Computed values

Calculations on the band of the antisymmetric Si-N stretch of NH bonded to two Si (one mode per cell) at the reacting site after the step Ru(dmbd)(CO)3 → Ru(dmbd)(CO)2* + CO (dmbd = 2,3-dimethylbutadiene) on (0001) surface of β-Si$_{3}$N$_{4}$ bearing 6.0 NH$_{2}$ and 6.0 NH per square nanometer (supercell cross-section 1.5 nm²) with PBEsol (remark: not checked against measurements; the product may have lower forms) yield an infrared intensity (per cell, field normal to the surface) of 0.0 km/mol.
With r²SCAN+rVV10//rev-vdW-DF2, we obtain for the reaction CH2C(CH2)NCHC* → CH2C(CH2)N* + CHC* on Si-terminated NiSi2(111) precovered with 15.6 Si per nm² (1.15 nm² cell) (remark: the same calculation in rev-vdW-DF2 missed its lab check on clean surfaces' barriers; the barrier may be too high, as the path starts above the reactants' lowest state; the surface itself rearranges) an energy of the transition state less that on the clean surface, both relative to the gas of 0.70 eV.
With r²SCAN, we obtain for a substitutional nitrogen impurity at the oxygen site paired with a vacancy on the oxygen sublattice in monoclinic HfO$_{2}$ (at O sites with 3 Hf neighbors (average 2.08 Å) and 3 Hf neighbors (average 2.08 Å), spin moment 0 μB in the +3 charge state and 1 μB in the +2 charge state, with the +3 charge state in a metastable structure) (remark: one charge is never the lowest (negative U); one vibration describes it poorly; from an extrapolated curve; such values missed their lab check) a Huang Rhys factor (charge +3, from the geometry of charge +2) of 26.
With r²SCAN with a full core hole, we obtain for an O atom (neighbours In at 2.05 Å (which has 4 O), In at 2.08 Å (5 O), In at 2.12 Å (6 O)) in amorphous InGaZnO4 of low density (4.75 g/cm³) (defect-free, quenched sample 8, 1 eV broadening, energy scale calibrated to ZnO's measured peak) (remark: not checked against measurements; a learned potential made the glass) a peak cross-section of the O K-edge absorption (1st of 4 peaks) of 0.79 Mb, a peak cross-section of the O K-edge absorption (2nd of 4 peaks) of 0.87 Mb, a peak cross-section of the O K-edge absorption (3rd of 4 peaks) of 0.47 Mb and a peak cross-section of the O K-edge absorption (4th of 4 peaks) of 0.47 Mb.